First-principles data

With r2SCAN, we obtain for the (Mg<sub>Ga</sub>–S<sub>As</sub>) defect complex in gallium(III) arsenide (GaAs) (charge 0, C3v symmetry, atom: the defect's S, with 3 Ga and 1 Mg as neighbours) an on-site force constant (stiffest axis, with all other atoms held) of 7.65 eV/Å², an on-site force constant (middle axis, with all other atoms held) of 7.06 eV/Å² and an on-site force constant (softest axis, with all other atoms held) of 7.05 eV/Å².

Calculations on a Zn atom (neighbours O at 1.86, 1.88 and 2.00 Å; nearest metal In at 2.82 Å; 4.59 Å from the defect) at an O vacancy holding one H (charge 0; as H on metal; the missing O was bonded to 1 In and 2 Ga; nearest metals Ga at 1.7 Å, Ga at 1.7 Å, Zn at 2.9 Å, In at 3.4 Å and Zn at 3.5 Å) in amorphous InGaZnO4 (cooled at 270 K/ps) with HSE06 on r²SCAN geometries (remark: a learned potential made the glass; this form is never the stable one in HSE06) yield a net s spin on the atom (in its PAW sphere) of 0.023 electrons, a net p spin on the atom (in its PAW sphere) of 0.044 electrons and a net d spin on the atom (in its PAW sphere) of 0.018 electrons.

With PBEsol on HSE06 geometries, we obtain for Co<sub>La</sub> in hexagonal lanthanum(III) oxide (space group #164) (charge +1, spin 5/2, about C3v symmetry, nucleus: La with 7 O at 2.34 to 2.82 Å, 5.34 Å from the atom with the most spin) a net spin on the atom (in its Voronoi cell) of 0.002 electrons.

Calculations on an antiparallel bilayer of GaSe-type AlSe on SnS2 sliding from AbC AccA to AbC BaaB stacking (sites lettered from the bottom, anions in capitals, strained to a common lattice) with LDA (remark: not checked against measurements; the LDA lacks long-range dispersion) yield an interlayer binding energy (in AbC AccA stacking) of 9.86 meV/Å².

With r²SCAN on HSE06 geometries, we obtain for the (Cl<sub>O</sub>–N<sub>O</sub>) defect complex in monoclinic zirconium oxide (charge -1, spin 1/2, on the O site with 4 Zr at a mean 2.21 Å and the O site with 3 Zr at a mean 2.09 Å, about C1 symmetry, nucleus: O with 4 Zr at 2.15 to 2.28 Å, 3.75 Å from the atom with the most spin) (remark: the sign means little, as η is near 1) a quadrupole coupling eQVzz/h of ¹⁷O of -0.39 MHz.

With r²SCAN molecular dynamics, we obtain for the phosphorus recoil atom in gallium(III) phosphide (GaP) (space group #216) (20.6 eV PKA bonded to 4 Ga, 144-atom supercell, 0 K, recoil along [-0.08 -1 -0.75], 33° from the direction to a bonded neighbor, impact parameter 0.6 Å relative to the P atom 3.8 Å ahead, single trajectory) a potential energy over the perfect crystal's (at 435.67 fs) of 12.77 eV, a potential energy over the perfect crystal's (at 654.67 fs) of 11.95 eV and a potential energy over the perfect crystal's (at 977.89 fs) of 10.37 eV.

With detailed balance with unit sticking on rev-vdW-DF2, we obtain for Al(EtCp)(CH<sub>3</sub>CH(CH<sub>2</sub>)CH<sub>3</sub>)2* on Al/Ru-terminated RuAl(110) (remark: this method missed its lab check on binding energies; an adsorbate's ring lies on the surface, and has nearly left its metal; some starts fell apart, so it may be short-lived) a log10 of the desorption rate constant in s⁻¹ (200 °C) of -17.2, a log10 of the desorption rate constant in s⁻¹ (300 °C) of -10.4 and a log10 of the desorption rate constant in s⁻¹ (400 °C) of -5.6.

Calculations on interstitial B at the coincidence interface of Si-terminated CoSi2(111) with Si-terminated 3C-SiC(111) (one solute atom per 1.10 nm², matched at 9:13 surface cells, rotated by 13.9°, SiC strained by 1.5% and 1.5%) with r2SCAN (remark: not checked against measurements; an idealized interface, with no sites tried inside the SiC; it's nearly two separate defects in one place) yield a segregation energy from its most stable form, which pushes one Co off its site into an interstice, in bulk CoSi2 (negative if bound) (most stable site) of -1.41 eV.